Calculated properties

[HISS] C_N substitutional defect near the Al2O3/GaN(0001) interface, distance from interface 1 1.5 Å, within GaN, (0001) Ga-face in contact with Al2O3 (remark: one site in one model; a metastable level in HSE06; the same calculation in HSE06 missed its lab check): (+1/0) charge transition level above the VBM of GaN = 0.79 eV, (0/-1) charge transition level above the VBM of GaN = 1.10 eV
[LAK on r2SCAN geometries] amorphous Ga2O3 (a-Ga2O3), H atom (neighbours Ga at 1.61 Å (which has 3 O), Ga at 1.74 Å (4 O); nearest O at 2.20 and 2.37 Å; H at 2.18 Å) at an O vacancy holding two H (charge 0; as two H on metals; the missing O was bonded to 3 Ga; nearest metals Ga at 1.6 Å, Ga at 2.0 Å, Ga at 2.1 Å, Ga at 3.0 Å and Ga at 3.6 Å) (remark: such values missed their lab check, which had only other elements; a learned potential made the glass): ²H quadrupolar coupling constant (C_Q) = 0.103 MHz, quadrupole asymmetry parameter η = 0.12
[RPBE//rev-vdW-DF2] RhCl(PF3)2(ads) → Rh(PF3)2(ads) + Cl(ads) on Rh(211) at an O precoverage of 7.9 nm⁻², A = 1.78 nm² (remark: the barrier may be far too high, as the path may not begin at the reactant's lowest pose; the saddle has no imaginary mode on a rigid slab; the layer rearranges into a higher form than its reference, and a lower one may exist): TS energy vs. gas-phase reactant = 0.17 eV
[r2SCAN on HSE06 geometries] monoclinic HfO2, Hf-site In paired with Hf-site Ta, charge +1, spin 1/2, about C1 symmetry, nucleus: O with 2 Hf at 2.14 to 2.23 Å and 1 In at 2.20 Å, with the most spin: quadrupolar coupling constant χ of oxygen-17 = -11.3 MHz, N↑ − N↓ in the atom's Voronoi cell = 0.695 electrons
[r2SCAN+rVV10] ferroelectric t-PbZr0.5Ti0.5O3(001) (P4mm) between (001)-oriented iridium plates with no voltage across them, 17 cation planes thick, ending in PbO, ordered alloy, fcc Ir strained to fit the film, abrupt single-domain model, planes counted from the interface that the polarization points away from (remark: not checked against measurements): layer-averaged cation Bader charge (cation layer 7) = 1.40 e, layer-averaged cation Bader charge (cation layer 8) = 2.45 e, layer-averaged cation Bader charge (cation layer 9) = 1.40 e, layer-averaged cation Bader charge (cation layer 10) = 2.45 e, layer-averaged cation Bader charge (cation layer 11) = 1.40 e, layer-averaged cation Bader charge (cation layer 12) = 2.45 e
[DD-PBE0 on HSE06 geometries] BN (No. 216), B-site Mg paired with B-site Mg, charge -1, spin 1/2, about C2v symmetry, nucleus: Mg with 4 N at 1.82 to 1.86 Å, part of the defect, 1.86 Å from the atom with the most spin, mean of 2 alike (remark: the isotropic part lacks core polarization): ²⁵Mg isotropic hyperfine coupling constant = 5.82 MHz, b(²⁵Mg) = (A∥ − a)/2 = -2.07 MHz
[r2SCAN ΔSCF] amorphous In-Ga-Zn oxide (In:Ga:Zn = 2:1:1), O atom (neighbours Zn at 1.85 Å (which has 4 O), Zn at 1.97 Å (4 O), In at 2.19 Å (5 O), Zn at 2.28 Å (5 O); 2.81 Å from the defect) at an O vacancy with one H 2.2 Å away (charge -1; as H on metal; the missing O was bonded to 1 In and 2 Ga; the metals nearest to the vacant site are Ga at 1.0 Å, Ga at 1.8 Å, In at 2.7 Å, In at 3.0 Å and Zn at 3.4 Å) (remark: not checked against measurements; a learned potential made the glass; metals trap two of the electrons, and in HSE06 such forms are almost never as stable as charge +1; without the cell's charged background, about 0.2 eV higher per unit of positive charge): O 1s core-level binding energy shift relative to the O average in the defect-free film = -0.22 eV
[PBEsol] Sr,Mo-codoped polar orthorhombic ZrO2 (Pca2₁) with 3.12% Sr and 3.12% Mo on the cation sites, zero external stress, single Zr30SrMoO64 SQS cell, concerted ferroelectric switching via tetragonal geometry (remark: the same calculation in r2SCAN+rVV10 missed its lab check; real films switch at far lower fields): intrinsic coercive field for forward switching, from the steepest slope of the energy path = 7.6 MV/cm, intrinsic coercive field for backward switching, from the steepest slope of the energy path = 7.2 MV/cm
[r2SCAN] 3C-SiC, N at an interstitial site, 3C polytype, charge 0, C2v symmetry, local vibrational mode: the 2nd highest of 4, mostly of atoms other than the defect's N: Δν_harm (¹²C→¹³C, one C at 1.39 Å from defect N) = -31.6 cm^-1
[r2SCAN+rVV10] amorphous SiO2 with 4.1 × 10¹⁴ OH groups/cm², reaction O-H* + O-Ti(OEt)3* → (O)2Ti(OEt)2* + EtOH (later ligand exchange; following O-H* + Ti(OEt)4 → O-Ti(OEt)3* + EtOH; the grafted Ti is bonded to one O of the surface), simulation cell of area 1.45 nm² (remark: may be largely strain; one patch of a glass that a learned potential made): zero-point vibrational energy correction to the reaction energy with the products separated = -0.04 eV
[rev-vdW-DF2] HCOOH(ads) → CHOH(ads) + O(ads) on Ru(0001) at a Cl precoverage of 5.9 nm⁻², A = 1.02 nm²: oxygen-carbon distance in the activated complex (bond being broken) = 1.77 Å, abs(ν_imag) at the TS, rigid slab = 263 cm^-1, Q_ads^TS (Bader, net) = -0.58 e, ZPE correction to Ea,fwd = -0.04 eV
[HSE06 on r2SCAN geometries] amorphous In-Ga-Zn-O (In:Ga:Zn = 1:3:2), Zn atom (bonded to 4 O; 3.07 Å from the defect) at an O vacancy (charge +2; the missing O was bonded to 1 In, 2 Ga and 1 Zn; nearest metals In at 2.1 Å, Zn at 2.3 Å, Ga at 2.4 Å, Ga at 2.4 Å and In at 2.8 Å) (remark: such values missed their lab check; a learned potential made the glass): QCC C_Q for Zn-67 = 19.3 MHz
[HSE06] corundum (Al2O3), Al-site Ru, charge +2, spin 3/2, about C3 symmetry, nucleus: Al with 6 O at 1.82 to 2.05 Å, 3.6 Å from the atom with the most spin, mean of 3 alike (remark: the isotropic part lacks core polarization): aluminum-27 A-tensor principal value closest to zero = 0.35 MHz, principal ²⁷Al hyperfine coupling of second-largest magnitude = 0.43 MHz, aluminum-27 A-tensor principal value with the largest magnitude = 2.35 MHz
[rev-vdW-DF2] a 5-layer stack of WS2 in AbA CaC BcB CaC AcA stacking, sites lettered from the bottom, anions in capitals (remark: not checked against measurements; this method probably binds layers somewhat too strongly): interlayer binding energy Eb per interface = 22.63 meV Å⁻²
[r2SCAN with a full core hole] amorphous In2O3 (a-In2O3), O atom (neighbours In at 2.17 Å (which has 6 O), In at 2.18 Å (6 O), In at 2.29 Å (6 O), In at 2.37 Å (6 O)), pristine, quenched model 5, 1 eV broadening, energies calibrated against the measured ZnO peak (remark: such values missed their lab check; a learned potential made the glass): rising-edge energy at 0.25 Mb in the O K-edge absorption spectrum = 531.06 eV, spectral centroid Ec of the oxygen K-edge absorption in the range 528 to 548 eV = 538.07 eV, O K-edge XAS peak position (1st of 2 peaks) = 532.9 eV, E_peak (O K-edge XAS, 2nd of 2 peaks) = 537.7 eV
[detailed balance with unit sticking on RPBE//rev-vdW-DF2] AlH3(N(CH3)3) adsorbate on the Al-terminated (10-11) surface of Ni2Al3 (remark: the same calculation in rev-vdW-DF2 missed its lab check on binding energies): log₁₀ of the desorption rate coefficient in s⁻¹ at 200 °C = 5.1, log₁₀ of the desorption rate coefficient in s⁻¹ at 300 °C = 7.3, log₁₀ of the desorption rate coefficient in s⁻¹ at 400 °C = 8.8
[ωB97X-D3(BJ)] protonolysis channel of the gas-phase AlH(CH3)2 + CH3CH(CH3)OH reaction leading to Al(CH3CH(CH3)O)(CH3)2 + H2: entropy change from separated reactants to the transition state on the singlet potential energy surface at 298 K and 1 bar = -182.0 J/(mol K), zero-point energy of the singlet transition state relative to the separated reactants = -2.0 kJ/mol
[RPBE//rev-vdW-DF2] HCO on (CH3)3CN-precovered Mo(321) (3.0 (CH3)3CN/nm²), A = 1.67 nm² (remark: the same calculation in rev-vdW-DF2 missed its lab check on clean surfaces; the layer has a lower arrangement that the search missed; the search may have missed a lower arrangement of the layer): ΔE_form with CH4, H2O and H2 gases as the energy reference = 1.21 eV
[HSE06 on r2SCAN geometries] Si (No. 227), cadmium on the silicon site at the undissociated 60° dislocation, Burgers vector 1/2⟨110⟩, line along ⟨110⟩, glide plane (111), core structure: glide set, with a 5/7 ring and its core atoms paired along the line, one defect per 15.4 Å of line (remark: the same calculation in r2SCAN missed its lab check): defect–dislocation binding energy for q = -1, positive for attraction = 1.55 eV, defect–dislocation binding energy for q = 0, positive for attraction = 1.36 eV
[LAK ΔSCF on r2SCAN geometries] a-InGaO (In:Ga = 1:5), Ga atom (with a share of the trapped electrons; neighbours O at 1.88, 1.96, 2.02 and 2.06 Å; nearest metal Ga at 2.63 Å; 1.71 Å from the defect) at an O vacancy (charge 0; the missing O was bonded to 3 Ga; nearest metals Ga at 1.5 Å, Ga at 1.7 Å, Ga at 1.9 Å, Ga at 3.6 Å and Ga at 3.6 Å) (remark: not checked against measurements; a learned potential made the glass): Ga 2p core-level binding energy shift relative to the Ga average in the defect-free film = -0.42 eV
[r2SCAN+rVV10//rev-vdW-DF2] the reaction SiHCl3* → SiHCl2* + Cl* on Si-terminated MnP-type RhSi(011) (axes b < a < c) precovered with 10.1 F per nm², 1.58 nm² cell (remark: the same calculation in rev-vdW-DF2 missed its lab check on clean surfaces' barriers; the layer has a lower arrangement that the search missed; the surface itself rearranges; counts from the reactant's rearranged layer; the top may be too high, as its layer is in a higher form than the reactant's; may include a further rebuilding of the surface): TS energy vs. gas-phase reactant = 1.43 eV
[transition-state theory on r2SCAN+rVV10] pristine Al(111) surface, reaction N2H4 → NHNH2* + H* (dissociative adsorption), surface supercell of 1.10 nm² (remark: this method missed its lab check on barriers): common logarithm of the barrier-crossing frequency per free site, in s⁻¹, from the gas at 1 Torr and 200 °C = 1.9, common logarithm of the barrier-crossing frequency per free site, in s⁻¹, from the gas at 1 Torr and 300 °C = 1.9, common logarithm of the barrier-crossing frequency per free site, in s⁻¹, from the gas at 1 Torr and 400 °C = 1.8, log₁₀ of the first-order rate constant for reaction from the adsorbed state, in s⁻¹, at 100 °C = 1.4, log₁₀ of the first-order rate constant for reaction from the adsorbed state, in s⁻¹, at 200 °C = 3.6, log₁₀ of the first-order rate constant for reaction from the adsorbed state, in s⁻¹, at 300 °C = 5.1
[r2SCAN+rVV10//rev-vdW-DF2] reaction Hf(CH3O)(MeCp)2(CH3)* → Hf(CH3O)(MeCp)2(CH2)* + H* on Si-terminated HfSi(210) (axes b < c < a) (remark: this method puts whole depositions too far uphill): ΔEr (each adsorbed species calculated separately) = -0.36 eV
[harmonic transition-state theory on rev-vdW-DF2] reaction Al(CH3CH(CH2)CH3)3* → Al(CH3CH(CH2)CH3)2* + CH3CH(CH2)CH3* on Al/Ni-terminated NiAl(110) precovered with 3.0 (EtCp) per nm², A = 1.64 nm² (remark: this method missed its lab check on clean surfaces' barriers; only an estimate, as no saddle converged; may be too fast, as any rise to the separated fragments isn't counted): log10 kf(200 °C) in s⁻¹ = -18.9, log10 kf(300 °C) in s⁻¹ = -13.7, log10 kf(400 °C) in s⁻¹ = -10.0, log10 of the reactive sticking coefficient at 300 °C, neglecting site blocking by the layer = -25.1